Computed values

| Crystal | Space group | Theory | Remark | Result | measured |
|---|---|---|---|---|---|
| Co4YCaGe4 | P4/mmm, no. 123 | r2SCAN | The state that began with all its spins parallel has lost its moments, and lies 10 meV per spin above this order in r2SCAN, which is far less than parallel spins do in the model. So its spins don't follow the model, and none of these values can be relied on | Néel transition temperature 201 K; mean-field estimate of the ordering temperature 439 K; Curie-Weiss temperature θCW -970 K | - |
| Mn4Sr3RaO12 | P-6m2, no. 187 | r2SCAN | - | Néel transition temperature 191 K; mean-field estimate of the ordering temperature 326 K; width of the magnon spectrum 60 meV; maximum magnon propagation speed 16 km s⁻¹ | - |
| Mn3Cs2Te4 | Ibam, no. 72 | r2SCAN | - | Néel transition temperature 175 K; mean-field estimate of the ordering temperature 676 K; width of the magnon spectrum 81 meV; maximum magnon propagation speed 12 km s⁻¹; lowest magnon velocity 1.8 km s⁻¹ | - |
| Mo4Cr | I4/m | r2SCAN | - | Néel transition temperature 781 K; mean-field estimate of the ordering temperature 851 K; Curie-Weiss temperature θCW 47 K; width of the magnon spectrum 717 meV | - |
| Ga3Ni4V | P4/mmm, no. 123 | r2SCAN | - | Néel transition temperature 140 K; width of the magnon spectrum 115 meV | - |
| PdMnBi2O6 | R3, no. 146 | r2SCAN | - | Néel transition temperature 153 K; mean-field estimate of the ordering temperature 202 K; Curie-Weiss temperature θCW -168 K; width of the magnon spectrum 24 meV; maximum magnon propagation speed 15 km s⁻¹ | - |
| RuCo2Nb | P4/mmm, no. 123 | r2SCAN | With all its spins parallel, the crystal lies 62 meV per spin above this order in r2SCAN, which is far less than in the model. So its spins don't follow the model, and none of these values can be relied on | Néel transition temperature 440 K; mean-field estimate of the ordering temperature 652 K; Curie-Weiss temperature θCW -671 K; width of the magnon spectrum 307 meV; maximum magnon propagation speed 74 km s⁻¹; lowest magnon velocity 44 km s⁻¹ | - |
| AuNiF | Pmn21, no. 31 | r2SCAN | - | Néel transition temperature 276 K; mean-field estimate of the ordering temperature 429 K; Curie-Weiss temperature θCW 54 K; width of the magnon spectrum 238 meV; maximum magnon propagation speed 34 km s⁻¹ | - |
| Al2Cu4VTi | P4/mmm, no. 123 | r2SCAN | With all its spins parallel, the crystal lies 42 meV per spin above this order in r2SCAN, which is far more than in the model. So its spins don't follow the model, and none of these values can be relied on | Néel transition temperature 226 K; mean-field estimate of the ordering temperature 300 K; Curie-Weiss temperature θCW 166 K; maximum magnon propagation speed 45 km s⁻¹ | - |
| AlCo2Mg | P4/mmm, no. 123 | r2SCAN | The state that began with all its spins parallel has lost its moments, and lies 22 meV per spin above this order in r2SCAN, which is far less than parallel spins do in the model. So its spins don't follow the model, and none of these values can be relied on | Néel transition temperature 667 K; maximum magnon propagation speed 180 km s⁻¹; lowest magnon velocity 100 km s⁻¹ | - |
| ZnPd5Ti4 | P4/mmm, no. 123 | r2SCAN | - | Néel transition temperature 120 K; Curie-Weiss temperature θCW 237 K | - |
| AlCr2B2 | P4/mbm, no. 127 | r2SCAN | The state that began with all its spins parallel has moments of quite other sizes, and lies 4.0 meV per spin above this order in r2SCAN, which is far less than in the model. So its spins don't follow the model, and none of these values can be relied on | Néel transition temperature 50 K; Curie-Weiss temperature θCW -46 K | - |
| Ru2SrO6 | P-31m, no. 162 | r2SCAN | - | Néel transition temperature 313 K; maximum magnon propagation speed 55 km s⁻¹ | Néel temperature = 560 K |
| VFe2S3 | P21/m, no. 11 | r2SCAN | - | Néel transition temperature 482 K; lowest magnon velocity 1.6 km s⁻¹ | - |
| VGaO2 | C2/m, no. 12 | r2SCAN | - | Néel transition temperature 152 K; Curie-Weiss temperature θCW 33 K | - |
| TlMnSbTe3 | P21/m | r2SCAN | - | Néel transition temperature 30 K; mean-field estimate of the ordering temperature 481 K; width of the magnon spectrum 37 meV; maximum magnon propagation speed 8.9 km s⁻¹ | - |
| Cu2Y2O5 | Pnma, no. 62 | r2SCAN | - | Néel transition temperature 44 K; width of the magnon spectrum 141 meV; maximum magnon propagation speed 31 km s⁻¹ | - |
| MnCaN2 | Pnma, no. 62 | r2SCAN | - | Néel transition temperature 386 K; mean-field estimate of the ordering temperature 763 K; Curie-Weiss temperature θCW 79 K; width of the magnon spectrum 352 meV; maximum magnon propagation speed 40 km s⁻¹; lowest magnon velocity 28 km s⁻¹ | - |
| PdVSi | Pnma, no. 62 | r2SCAN | - | Néel transition temperature 534 K | - |
| PdTi | P4/mmm, no. 123 | r2SCAN | - | Néel transition temperature 93 K; Curie-Weiss temperature θCW 216 K | - |
| CaFeZnP | P4/nmm | r2SCAN | - | Néel transition temperature 403 K; lowest magnon velocity 39 km s⁻¹ | - |
| ZnIr2CoSc4 | R-3m, no. 166 | r2SCAN | - | Néel transition temperature 171 K; mean-field estimate of the ordering temperature 190 K; Curie-Weiss temperature θCW -123 K; width of the magnon spectrum 95 meV | - |
| Al3VTi2 | Cmmm, no. 65 | r2SCAN | - | Néel transition temperature 732 K; width of the magnon spectrum 488 meV; maximum magnon propagation speed 250 km s⁻¹ | - |
| RhCr | Cmmm, no. 65 | r2SCAN | - | Néel transition temperature 1020 K; maximum magnon propagation speed 79 km s⁻¹ | - |